Simulation summary

With MACE-MPA-0 (machine-learned potential), we obtain for TiRhNi2 (I4/mmm, no. 139) (at 4.5 GPa) (remark: without LO-TO splitting) a maximum zone-center phonon frequency (no LO-TO splitting) of 232 cm-1.
Calculations on SrZn2Ga (R-3m, no. 166) with DFT-r2SCAN (remark: without LO-TO splitting) yield a maximum zone-center phonon frequency (no LO-TO splitting) of 199 cm-1.
Calculations on BaSr2Sb2 (P-3m1, no. 164) with DFT-HSE06 (remark: without LO-TO splitting) yield a maximum zone-center phonon frequency (no LO-TO splitting) of 135 cm-1.
With PET-OMAD-S (machine-learned potential), we obtain for Pt5Tl (Cmmm, no. 65) (remark: without LO-TO splitting) a maximum zone-center phonon frequency (no LO-TO splitting) of 172 cm-1.